DFT results

At the PET-MAD-S 1.6 (machine-learned potential) level, Sn₂Ge₅C (No. 35) shows a formation energy of 0.3 eV per atom.
At the DFT-LDA level, PdCu₃ (No. 194) shows a formation energy of -0.1 eV per atom.
At the DFT-LDA level, K4Pb2S2TeSe (Pm) (remark: doubtful: it includes the strain energy of another functional's geometry) shows a formation energy of -0.9 eV per atom.
According to RPA@r2SCAN, BaPtSO₆ (No. 149) has a formation energy of -1.4 eV per atom.
According to HSE, L12 AlCu₃ has a formation energy of -0.2 eV per atom. Experiment gives AlCu3 (phase not stated) a formation enthalpy of -16.8 kcal/mol (298 K).
According to r2SCAN+rVV10, SrCaPd₂Zn (No. 44) has a formation energy of -0.6 eV per atom.
At the HSE level, PtPd₃ (No. 166) shows a formation energy of 0.0 eV per atom.
At the DFT-LDA level, CrB-type YSi (Cmcm) shows a formation energy of -0.9 eV per atom. As measured, YSi (Cmcm) has a formation enthalpy of -135 kJ/mol (298 K).
According to MACE-MPA-0 (machine-learned potential), MnCo₃Ni (No. 8) has a formation energy of 0.0 eV per atom.
At the PET-MAD-S 1.6 (machine-learned potential) level, Mg₃Pt₂PdGa₃ (No. 189) shows a formation energy of -0.7 eV per atom.
According to HSE, Sr₂PdPtSn₆ (No. 38) has a formation energy of -0.6 eV per atom.
According to r2SCAN+D3(BJ)-ATM, SrInGaSnO₆ (No. 146) has a formation energy of -2.2 eV per atom.
At the r²SCAN level, ZnPb₄S₂Te₃ (No. 160) shows a formation energy of -0.4 eV per atom.
According to HSE, Mg₅CdTe₆ (No. 6) has a formation energy of -1.0 eV per atom.
According to r²SCAN, FrRbK₂OI₂ (No. 107) has a formation energy of -1.6 eV per atom.
According to HSE, Al2O3 (R3m) (remark: doubtful: it includes the strain energy of another functional's geometry) has a formation energy of -3.1 eV per atom. When Al2O3 (corundum, R-3c) is measured, the formation enthalpy is -1675.7 kJ/mol (single crystal, 298.15 K, combustion calorimetry).
According to GGA-PBEsol, HfZrSn₂S₈ (No. 12) has a formation energy of -1.0 eV per atom.
According to GGA-PBEsol, Cs₂AlVTe₄ (No. 5) has a formation energy of -0.6 eV per atom.
According to r²SCAN, LiAuTe (No. 216) has a formation energy of -0.6 eV per atom.
According to SCAN+rVV10, Ba₂GeTe₄ (No. 11) has a formation energy of -1.2 eV per atom.
At the MACE-MPA-0 (machine-learned potential) level, TiAuAl (Immm) shows a formation energy of -0.4 eV per atom.
According to r2SCAN+D3(BJ), PNO2F6 (Cmmm) has a formation energy of -2.0 eV per atom.
At the rVV10 level, WNbS₂Se₂ (No. 160) shows a formation energy of -0.8 eV per atom.
According to DFT-LDA, Sc₂PbS₄ (No. 166) (remark: doubtful: it includes the strain energy of another functional's geometry) has a formation energy of -0.8 eV per atom.
At the GGA-PBEsol level, Hg₂SiGePAs₃ (No. 1) shows a formation energy of 0.0 eV per atom.
According to GGA-PBEsol, GaSbAs2 (R-3m) has a formation energy of 0.0 eV per atom.
At the vdW-DF-cx level, Bi₃SbSe₂Te₄ (No. 160) (remark: doubtful: it includes the strain energy of another functional's geometry) shows a formation energy of -0.3 eV per atom.
At the HSE level, Ta2Co3Ru3 (Fmmm) shows a formation energy of 0.0 eV per atom.
At the RPA@r2SCAN level, PdNi₂Ge₄ (No. 166) shows a formation energy of -0.2 eV per atom.
According to HSE, BeZnTe₂ (No. 122) has a formation energy of -0.5 eV per atom.
According to PET-OMat-S (machine-learned potential), Sr₂Au₃Sn (No. 166) has a formation energy of -0.6 eV per atom.
According to GGA-PBEsol, Sr₂ScNbO₆ (No. 12) has a formation energy of -3.3 eV per atom.